[sX-LDA] rhombohedral Cl3 H4 N1 Sn1 (space group R3): volume per atom = 18 A^3/atom
[AM05] monoclinic Ge2 Hf1 O8 Sn1 (space group C2/m): volume per atom = 11 A^3/atom
[OFR2] orthorhombic As1 B1 Ga1 Sb1 (space group Pmm2), at 3 GPa: volume per atom = 20 A^3/atom
[r2SCAN+D4] tetragonal Hg4 Mg1 S1 Te4 (space group I-4m2), -0.75% biaxial strain in the (001) plane: volume per atom = 33 A^3/atom
[PET-OMat-S (machine-learned potential)] tetragonal Al2 W1 Zn1 (space group I-4m2), +1% biaxial strain in the (001) plane: volume per atom = 15 A^3/atom
[SevenNet-0 (machine-learned potential)] tetragonal P3 Sb1 Si4 Ta2 V2 (space group I4mm): volume per atom = 15 A^3/atom
[PET-MAD-S 1.6 (machine-learned potential)] tetragonal Ge1 N4 Si1 Zn2 (space group I-4), -3% biaxial strain in the (001) plane: volume per atom = 10 A^3/atom
[DFT (PBEsol)] NaPbTeF (space group P4/nmm), at 6 GPa: volume per atom = 21 A^3/atom
[DFT (PBEsol)] WMoRu4Ag2 (space group Amm2): volume per atom = 15 A^3/atom
[DFT (PBEsol)] trigonal C3 Hf2 Nb1 (space group P-3m1), -0.8% uniaxial strain along [0001]: volume per atom = 12 A^3/atom
[r2SCAN meta-GGA] tetragonal Co3 Cu1 (space group I4/mmm): volume per atom = 11 A^3/atom
[DFT (PBEsol)] AuAlTe2 (space group I-42d): volume per atom = 29 A^3/atom